Computed values

formula  symmetry  system  experiment  method  remark  result
monoclinic Hf3TiS8  P2  substitutional Sn impurity at the Hf site (Sn_Hf) (site 2 of 3), 1-in-6 replacement  -  HSE06  -  calculated largest energy gap near the Fermi level 0.984 eV; calculated HOMO-LUMO gap 0.984 eV
Hf3Ti2S2Se8  C2/m  -  -  r2SCAN+D3(BJ)  -  calculated largest energy gap near the Fermi level 0.228 eV; calculated HOMO-LUMO gap 0.228 eV
orthorhombic Pb3CdS4  Imm2  substitutional In impurity at the Pb site (In_Pb) (5-fold site), 1-in-9 replacement  -  B1WC  -  calculated largest energy gap near the Fermi level 0.909 eV; calculated HOMO-LUMO gap 0.000 eV
monoclinic In8P5Sb3  Cm  -  -  PBE0  -  calculated largest energy gap near the Fermi level 0.547 eV; calculated HOMO-LUMO gap 0.547 eV
orthorhombic copper thiophosphate  Pmn21  -  -  HSE12  -  calculated largest energy gap near the Fermi level 2.922 eV; calculated HOMO-LUMO gap 2.922 eV
perovskite calcium stannate  -  substitutional Na impurity at the Ca site (Na_Ca), 1-in-8 replacement  undoped CaSnO3 (orthorhombic perovskite, Pnma): band gap = 4.4 eV  HSE06  -  calculated largest energy gap near the Fermi level 3.582 eV; calculated HOMO-LUMO gap 0.193 eV; total spin magnetic moment of the cell 1 μB; max. atomic spin moment ms 0.363 μB
trigonal CaInVF6  P312  -  -  r2SCANh  doubtful  calculated largest energy gap near the Fermi level 2.454 eV
orthorhombic InCuHfSe3  Cmcm  neutral In-on-Cu antisite (In_Cu), periodic cell with 36 atoms  -  HSE06  -  calculated largest energy gap near the Fermi level 1.229 eV; calculated HOMO-LUMO gap 0.000 eV
tetragonal Ga5As2Sb3  I-4m2  substitutional Sn impurity at the Sb site (Sn_Sb) (site 2 of 2), 1-in-9 replacement  -  r²SCAN  -  calculated largest energy gap near the Fermi level 0.246 eV; calculated HOMO-LUMO gap 0.000 eV
trigonal Ga3Se2S  P3m1  substitutional P impurity at the S site (P_S) (site 2 of 2), 1-in-6 replacement  -  r2SCAN+D3(BJ)  -  calculated largest energy gap near the Fermi level 1.330 eV; calculated HOMO-LUMO gap 0.000 eV
hilgardite-1A (Ca2H2B5O10Cl)  P1  neutral O vacancy (site 2 of 10), 40-atom cell  -  r²SCAN  -  calculated largest energy gap near the Fermi level 4.311 eV; calculated HOMO-LUMO gap 4.311 eV
tetragonal B2PAs  I-42d  substitutional Sn impurity at the As site (Sn_As), 1-in-10 replacement  -  HSE06  -  calculated largest energy gap near the Fermi level 1.634 eV; calculated HOMO-LUMO gap 0.000 eV
In2GaAl3P6  Pm  -  -  DD-r2SCANH  -  calculated largest energy gap near the Fermi level 2.397 eV; calculated HOMO-LUMO gap 2.397 eV
tetragonal AgCd2InS4  I-42m  -  -  HSE06  -  calculated largest energy gap near the Fermi level 1.743 eV; calculated HOMO-LUMO gap 1.743 eV
monoclinic Na2In2SiS6  Cc  -  band gap = 3.27 eV (monoclinic)  DD-r2SCANH  -  calculated largest energy gap near the Fermi level 4.435 eV; calculated HOMO-LUMO gap 4.435 eV
monoclinic Ag2In2SeTe3  C2  substitutional I impurity at the Te site (I_Te) (site 1 of 2), x_I = 16.7%  -  HSE06  -  calculated largest energy gap near the Fermi level 0.747 eV; calculated HOMO-LUMO gap 0.000 eV